- Al2 Co1 Pt9 [P4/mmm]: r2SCAN density of states at the Fermi level with spin-orbit coupling 0.69 per eV per atom, E_coh (SOC) 5.34 eV/atom
- Fr2FeCl6 [Fm-3m]: r2SCAN+U+rVV10 density of states at the Fermi level with spin-orbit coupling 0.59 per eV per atom